| formula | system | theory | remark | result |
|---|---|---|---|---|
| non-crystalline SiCN hydrogenated to 39 at.% H (cell formula Si$_{36}$N$_{22}$C$_{28}$H$_{54}$) | reaction Si-H + H2O → Si-OH + H2 of one molecule with one Si-H bond, at one 1.49 Å bond picked as typical, with the attacked Si bonded to 1 H, 1 N and 2 C, and the leaving H to 1 Si, before the molecule comes | r²SCAN+rVV10 | the glass is a bond-switching model | atoms-in-molecules (AIM) charge on the Si undergoing attack 2.80 e; Bader charge of the leaving hydrogen -0.67 e |
| amorphous SiOCN with 11 at.% H (Si$_{40}$O$_{40}$N$_{18}$C$_{10}$H$_{14}$ model) | reaction Si-O + H2 → Si-H + H-O of one molecule with one Si-O bond, reactant complex at a single typical site: bond length 1.63 Å, Si under attack with 3 O and 1 C neighbors, departing O with 2 Si neighbors and a bond angle of 160° | r²SCAN+rVV10 | the glass is a bond-switching model | atoms-in-molecules (AIM) charge on the Si undergoing attack 3.14 e; Bader charge of the leaving oxygen -1.64 e; Bader effective charge of the attacking H atom from the molecule 0.00 e; net Bader charge on the transferring H -0.01 e |
| a-SiN:H with 20 at.% H (Si$_{44}$N$_{62}$H$_{26}$ model) | reaction Si-N + H2O → Si-OH + H-N of one molecule with one Si-N bond, at the transition state for one representative 1.8 Å Si–N bond, attacked Si coordinated by 4 N, leaving N by 3 Si at 113° and 140° to that bond | r²SCAN+rVV10 | the glass is a bond-switching model; the attacked bond doesn't fully break | atoms-in-molecules (AIM) charge on the Si undergoing attack 3.08 e; Bader charge of the leaving nitrogen -2.17 e; Bader charge of the oxygen from the molecule -1.37 e; net Bader charge on the transferring H 0.56 e |
| non-crystalline SiC hydrogenated to 42 at.% H (cell formula Si$_{40}$C$_{44}$H$_{60}$) | reaction Si-Si + H2O → Si-OH + H-Si of one molecule with one Si-Si bond, at one 2.4 Å bond picked for a low transition state, with the attacked Si bonded to 3 C and 1 Si, and the leaving Si to 3 C and 1 Si at angles of 96°, 101° and 118° to the bond, in the product | r²SCAN+rVV10 | the glass is a bond-switching model | atoms-in-molecules (AIM) charge on the Si undergoing attack 2.92 e; Bader charge of the leaving silicon 2.73 e; Bader charge of the oxygen from the molecule -1.46 e; net Bader charge on the transferring H -0.69 e |
| organosilicate glass (SiCOH) with CH3/Si = 2/3 (Si$_{27}$C$_{18}$O$_{45}$H$_{54}$ model) | reaction Si-CH3 + NH3 → Si-NH2 + CH4 of one molecule with one Si-CH3 bond, at one 1.83 Å bond picked for a low product, with the attacked Si bonded to 3 O and 1 C, and the leaving C to 3 H and 1 Si at angles of 110°, 111° and 113° to the bond, in the product | r²SCAN+rVV10 | the glass is a bond-switching model | atoms-in-molecules (AIM) charge on the Si undergoing attack 3.23 e; Bader charge of the nitrogen from the molecule -1.68 e |
| organosilica glass (SiCOH) with Si:CH3 = 3:1 (model composition Si$_{30}$C$_{10}$O$_{55}$H$_{30}$) | reaction Si-O + HCl → Si-Cl + H-O of one molecule with one Si-O bond, one typical scissile bond of 1.62 Å in the bare host, first coordination shell of the Si to be attacked: 4 O, of the leaving O: 2 Si subtending 132° | r²SCAN+rVV10 | the glass is a bond-switching model | atoms-in-molecules (AIM) charge on the Si undergoing attack 3.27 e; Bader charge of the leaving oxygen -1.63 e |
| a-Al$_{2}$SiO$_{5}$ | reaction Si-O + HF → Si-F + H-O of one molecule with one Si-O bond, at one 1.61 Å bond picked for a low product, with the attacked Si bonded to 4 O, and the leaving O to 1 Si and 1 Al at an angle of 155° to the bond, before the molecule comes | r²SCAN+rVV10 | a learned potential made the glass | atoms-in-molecules (AIM) charge on the Si undergoing attack 3.25 e; Bader charge of the leaving oxygen -1.64 e |
| amorphous SiBCN with 8 at.% H (Si$_{28}$B$_{24}$N$_{54}$C$_{8}$H$_{10}$ model) | reaction Si-C + H2 → Si-H + H-C of one molecule with one Si-C bond, at one 1.77 Å bond picked for a low transition state and for a low product, with the attacked Si bonded to 2 N and 1 C, and the leaving C to 1 B and 2 Si at angles of 110° and 117° to the bond, at the transition state | r²SCAN+rVV10 | the glass is a bond-switching model; other bonds change too; the attacked bond doesn't fully break | atoms-in-molecules (AIM) charge on the Si undergoing attack 2.93 e; Bader charge of the leaving carbon -2.47 e; Bader effective charge of the attacking H atom from the molecule -0.43 e; net Bader charge on the transferring H 0.19 e |
| Si$_{22}$C$_{22}$O$_{33}$H$_{66}$ supercell representing low-k OSG (SiCOH) with one terminal methyl per Si | reaction Si-O + H2O → Si-OH + H-O of one molecule with one Si-O bond, at the TS for a typical Si–O bond with length 1.62 Å and Si–O–Si angle 168°, attacked Si having 3 O and 1 C neighbors, leaving O having 2 Si | r²SCAN+rVV10 | the glass is a bond-switching model | atoms-in-molecules (AIM) charge on the Si undergoing attack 3.13 e; Bader charge of the leaving oxygen -1.55 e; Bader charge of the oxygen from the molecule -1.43 e; net Bader charge on the transferring H 0.66 e |
| B- and P-doped silica glass with B:P:Si = 3:2:14 (simulated as Si$_{28}$B$_{6}$P$_{4}$O$_{75}$) | reaction Si-O + HF → Si-F + H-O of one molecule with one Si-O bond, precursor state, intact molecule beside a representative 1.61 Å bond in a 150° Si–O–Si bridge, target Si bound to 4 O, departing O to 2 Si | r²SCAN+rVV10 | the glass is a bond-switching model | atoms-in-molecules (AIM) charge on the Si undergoing attack 3.27 e; Bader charge of the leaving oxygen -1.63 e; Bader charge of the fluorine from the molecule -0.79 e; net Bader charge on the transferring H 0.75 e |
| borosilicate glass with four B to 15 Si (modelled as Si30B8O72) | reaction Si-O + HF → Si-F + H-O of one molecule with one Si-O bond, at one 1.63 Å bond picked for a low transition state, with the attacked Si bonded to 4 O, and the leaving O to 2 Si at an angle of 133° to the bond, with the molecule beside it, before it reacts | r²SCAN+rVV10 | the glass is a bond-switching model | atoms-in-molecules (AIM) charge on the Si undergoing attack 3.27 e; Bader charge of the leaving oxygen -1.62 e; Bader charge of the fluorine from the molecule -0.80 e; net Bader charge on the transferring H 0.76 e |
| amorphous Si2N2O | reaction Si-O + HF → Si-F + H-O of one molecule with one Si-O bond, at one 1.63 Å bond picked for a low transition state, with the attacked Si bonded to 3 O and 1 N, and the leaving O to 2 Si at an angle of 122° to the bond, at the transition state | r²SCAN+rVV10 | a learned potential made the glass; the attacked bond doesn't fully break | atoms-in-molecules (AIM) charge on the Si undergoing attack 3.21 e; Bader charge of the leaving oxygen -1.58 e; Bader charge of the fluorine from the molecule -0.80 e; net Bader charge on the transferring H 0.71 e |